First-principles data

pyrochlore La2Hf2O7 by RPBE => lattice parameter along the a axis 10.916 Å [experiment: a = 10.764 Å (pyrochlore, powder, calcined at 1300 °C, synchrotron XRD)]
Cl1 O3 Rb1 (R3m) by HSE => lattice parameter along the a axis 6.033 Å, c 9.057 Å [experiment: a = 6.09, c = 8.13 Å (G0_7 type)]